DFT results

According to r²SCAN with HSE06 band edges, a sulfur atom occupying an oxygen lattice site in alpha-quartz SiO$_{2}$ (remark: a charge may not be stable; the carriers may be the host's own) has a lowest stable charge state q of -2 e.

At the r²SCAN with HSE06 band edges level, interstitial Cr in beta-Si3N4 in P63/m (remark: a lower state may be missing; a further charge may be stable) shows a lowest stable charge state q of -3 e.

According to HSE06, As on N's site in InAl7N8 in Cm (an ordered alloy, on the 2a site with 4 Al neighbours at a mean 1.94 Å) (remark: a further charge may be stable) has a lowest stable charge state q of 0.00 e.

At the r²SCAN with HSE06 band edges level, a copper atom occupying an aluminum lattice site in sapphire (Al$_{2}$O$_{3}$) (remark: this method missed its lab check) shows a lowest stable charge state q of -2 e.

At the HSE06 level, silver in an interstitial position in Mg1 O1 (remark: a lower state may be missing; this method missed its lab check) shows a lowest stable charge state q of -1 e.

According to r²SCAN+rVV10 with HSE06 band edges, Hf on W's site in 2H-WSe2 in P63/mmc has a lowest stable charge state q of -2 e.

At the HSE06 level, interstitial Co in ZrO2 in P42/nmc (remark: a lower state may be missing; a further charge may be stable; this method missed its lab check) shows a lowest stable charge state q of -1 e.

At the r²SCAN with HSE06 band edges level, tungsten in an interstitial position in In1 N1 (remark: a lower state may be missing; a further charge may be stable; this method missed its lab check) shows a lowest stable charge state q of 0.00 e.